DFT results

neodymium lead antimonide NdPbSb2 in Pmmn, no spin / r2SCAN+rVV10 / E_f -0.71 eV per atom
SrGeN2 in Cmce / DFT-r2SCAN / E_f -0.68 eV per atom
hafnium palladium phosphide HfPdP in Pnma / DFT-r2SCAN / E_f -1.04 eV per atom
gallium rhenium chloride GaReCl8 in Cmcm / r2SCAN+rVV10 / E_f -1.06 eV per atom